GGA-PBE run on ordered ZnS0.5Se0.5 (space group P3m1, #156), neutral Zn vacancy defect (site 6 of 6), vs. pure elements, 36 atoms/cell finished: formation energy = 3.12 eV
SevenNet-0 (machine-learned potential) run on AlB2N3 (space group Cmc21, #36), neutral Al vacancy defect, vs. pure elements, 48 atoms/cell finished: formation energy = 6.13 eV
optB88-vdW run on Sc4SeS5, neutral S vacancy (site 1 of 5) in a sheet, 30-atom cell, from the pure elements (remark: doubtful: it includes the strain energy of another functional's geometry) finished: formation energy = 3.65 eV
DFT-LDA run on ordered WS1.5Se0.5 (space group P3m1, #156), neutral O in an interstitial position, vs. pure elements, 24 atoms/cell (remark: doubtful: it includes the strain energy of another functional's geometry) finished: formation energy = -0.11 eV
revPBE run on CNNb2 (space group P-3m1, #164), neutral C-on-N antisite defect, vs. pure elements, 36 atoms/cell (remark: doubtful: it includes the strain energy of another functional's geometry) finished: formation energy = 1.63 eV
r²SCAN run on CoNb4P (space group P4/mcc, #124), neutral P vacancy defect, vs. pure elements, 24 atoms/cell (remark: doubtful: it includes the strain energy of another functional's geometry) finished: formation energy = 3.07 eV
r²SCAN run on B2 AlRu (space group Pm-3m, #221), neutral Al vacancy defect, ruthenium-rich, 32 atoms/cell finished: formation energy = 3.28 eV
PET-OMat-S (machine-learned potential) run on InGaPAs (space group R3m), neutral In vacancy, 28-atom cell, from the pure elements finished: formation energy = 2.42 eV
SevenNet-0 (machine-learned potential) run on NTa (space group P-3m1, #164), neutral Ta vacancy defect, nitrogen-rich, 36 atoms/cell finished: formation energy = -1.25 eV
r2SCAN+rVV10 run on Re3MoO12 (space group P4/mmm), neutral Mo-on-Re antisite (site 2 of 2), 32-atom cell, from the pure elements (remark: doubtful: it includes the strain energy of another functional's geometry) finished: formation energy = -1.68 eV
SevenNet-l3i5 (machine-learned potential) run on ordered Sn0.2Si0.8C (space group Cm, #8), neutral Si vacancy defect (site 3 of 4), vs. pure elements, 30 atoms/cell finished: formation energy = 6.86 eV
WC run on diamond cubic Si (space group Fd-3m), neutral H interstitial, 32-atom cell, from the pure elements (remark: doubtful: it includes the strain energy of another functional's geometry) finished: formation energy = 1.41 eV